DFT results

β-ZrSi (Cmcm), partner: GaN(10-10) by PBEsol → adhesion energy per unit area on GaN(10−10) calculated with PBEsol 1.84 J/m^2, wetting ratio with the (10−10) surface of GaN calculated using the PBEsol functional 0.51, γ_int with GaN(10−10) (PBEsol) 1.72 J/m^2
Pt₃InSn (R-3m), partner: GaN(10-10) by PBEsol → adhesion energy per unit area on GaN(10−10) calculated with PBEsol 1.05 J/m^2